DFT results

## O interstitial near the amorphous HfO2/amorphous In3GaZn2O8 interface, in HfO2 (amorphous), d = 0.8 Å from interface 2, bonded neighbours 3 Hf + 1 Zn and 3 Hf + 1 Zn in charge states 0 and -2, respectively
HISS results
remark: one site in one model; shallow levels aren't counted
energetically favored charge state with the Fermi level at the top of the valence band of amorphous In3GaZn2O8: 0.00 e
thermodynamically stable charge state for EF at the a-In3GaZn2O8 CBM: -2 e

## amorphous In-Ga-Zn oxide (In:Ga:Zn = 3:1:1), O atom (bonded to 3 In and 1 Ga; 2.88 Å from the defect) at an O vacancy with one H 4.0 Å away (charge -1; as H on metal; the missing O was bonded to 2 In and 2 Zn; the metals nearest to the vacant site are Ga at 1.6 Å, In at 1.6 Å, Zn at 2.1 Å, Ga at 3.2 Å and Zn at 3.4 Å)
HSE06 on r2SCAN geometries results
remark: such values missed their lab check; a learned potential made the glass; it may ionize in a larger cell; metals trap two of the electrons, and in HSE06 such forms are almost never as stable as charge +1
electric quadrupole coupling constant C_Q of the O-17 nucleus: -1.90 MHz

## threefold-coordinated Si atom with one dangling bond and three Si neighbours, near the interface between HfO2 and Si(001), 0.7 Å into the Si from interface 2, the lower (001) face of Si against HfO2, total charge 0, reaction: Si• + H2S → Si-SH + H
r2SCAN+rVV10 results
remark: one path at one site in one model; a route with other bond changes is lower; the released atom ends up bonded, not free; not checked against measurements
energy of the transition state with respect to the neutral dangling bond plus free H2S: 0.01 eV

## clean Ir(100) surface after uptake of 6.8 I atoms/nm², reaction 1/2 I2(g) → I(surface), 1.18 nm² supercell
rev-vdW-DF2//r2SCAN+rVV10 results
remark: r2SCAN+rVV10 missed its lab check
cumulative average reaction energy up to this coverage, starting from zero: -1.88 eV
mean energy change of the reaction on going from 3.4 nm⁻² to this coverage: -1.43 eV

## amorphous In-Zn oxide (In:Zn = 1:5), O atom (bonded to 3 In and 1 Zn; 2.74 Å from the defect) at an O vacancy with one H 2.6 Å away (charge +1; as H on metal; the missing O was bonded to 1 In and 3 Zn; the metals nearest to the vacant site are Zn at 2.4 Å, Zn at 2.6 Å, Zn at 2.7 Å, In at 2.9 Å and Zn at 3.1 Å)
r2SCAN results
remark: not checked against measurements; a learned potential made the glass; includes a lasting rearrangement of the glass; without the cell's charged background, about 0.2 eV higher per unit of positive charge; with the core hole its sign may differ
ΔEB(O 1s, initial state) with respect to the pristine-film O average: 0.11 eV
initial-state O 1s core-level binding energy shift relative to the same atom in the defect-free structure: 0.22 eV

## amorphous In-Ga-Zn oxide (In:Ga:Zn = 2:3:1), O atom (neighbours Zn at 1.87 Å (which has 3 O), In at 2.15 Å (5 O), In at 2.20 Å (6 O); 2.97 Å from the defect) at an O vacancy with one H 3.0 Å away (charge 0; as H on metal; the missing O was bonded to 2 Ga and 1 Zn; the metals nearest to the vacant site are Zn at 2.1 Å, In at 2.1 Å, In at 2.5 Å, Ga at 3.2 Å and Ga at 3.6 Å)
HSE06 on r2SCAN geometries results
remark: not checked against measurements; a learned potential made the glass; this form is never the stable one in HSE06
¹⁷O isotropic hfcc: -87.0 MHz
smallest-magnitude principal component of the oxygen-17 hyperfine interaction: -69.0 MHz
intermediate-magnitude ¹⁷O A-tensor principal component: -70.0 MHz
¹⁷O hyperfine coupling Azz (largest-magnitude principal value): -121 MHz

## hydroxylated m-ZrO2(-111) (4.5 μ-OH per nm²), band of the Hf-O stretch of O bonded to Hf and three Zr (mixed with the Zr-O stretch of O bonded to Hf and three Zr; Hf-O stretch of OH bonded to Hf and two Zr; one mode per cell) at the reacting site after the step O-HfCl3* + H2O → O-HfCl2(OH)* + HCl (earlier: HfCl4 binds at O-H and loses Cl as HCl), 1.3 nm² surface cell
PBEsol results
remark: the product may have lower forms
mean internuclear distance r of the bonds taking part in the stretch: 2.142 Å

## bare Si0.5Ge0.5(001)-2×1 surface, epitaxially strained to silicon (−2.0%), reaction AsH3(g) → AsH2* + H* (dissociative adsorption; AsH2 goes to the Si atom and H to the Ge atom) at the two atoms of one dimer (bare Si and bare Ge), 2.36 nm² supercell
transition-state theory on HSE06-D3(BJ)//r2SCAN+rVV10 results
remark: r2SCAN+rVV10 missed its lab check on barriers; one random arrangement of the alloy
log₁₀ of the first-order rate constant for reaction from the adsorbed state, in s⁻¹, at 800 °C: 9.1
log₁₀ of the first-order rate constant for reaction from the adsorbed state, in s⁻¹, at 1000 °C: 9.6

## one Ar atom interacting with a free-standing 1H-MoSe2 monolayer containing one V_Se on its top face, in its physisorption well on the way out below
r2SCAN+rVV10 results
height above the mid-plane of the sheet: -4.99 Å
lateral separation from the defect centre: 1.99 Å
Bader charge on Ar: -0.01 e
shortest distance between the guest Ar and the Se atoms of the sheet: 3.85 Å
maximum displacement magnitude u_max among sheet atoms: 0.00 Å
total magnetization: 0.00 μ_B

## alpha-Al2O3 (R-3c), Ga on Al's site next to interstitial Cu, charge +3, spin 1, about C1 symmetry, nucleus: Cu with 6 O at 1.90 to 1.92 Å and 1 Al at 2.28 Å, part of the defect and with the most spin
DD-PBE0 on HSE06 geometries results
remark: transition-metal guests' couplings missed their lab check; the orbital term is left out, and may be large
⁶³Cu anisotropic hyperfine constant b (A∥ = a + 2b): -8.82 MHz

## amorphous In-Ga-Zn-O (In:Ga:Zn = 10:1:1), O atom (bonded to 3 In and 1 Zn; 3.37 Å from the defect) at an O vacancy holding one H (charge +1; as H on metal; the missing O was bonded to 1 In, 1 Ga and 1 Zn; nearest metals Ga at 1.8 Å, Zn at 2.0 Å, In at 2.2 Å, In at 3.3 Å and In at 3.7 Å)
LAK on r2SCAN geometries results
remark: such values missed their lab check; a learned potential made the glass; the structure isn't a minimum in HSE06
electric quadrupole coupling constant C_Q of the O-17 nucleus: 2.15 MHz

## the reaction CH3NCH2* → CH3NCH* + H* on Al/Ru-terminated RuAl(110)
rev-vdW-DF2 results
carbon-hydrogen distance in the activated complex (bond being broken): 1.42 Å
ν_imag of the transition state (magnitude, slab frozen): 558 cm^-1
Bader charge on the adsorbate in the transition state (net): -0.79 e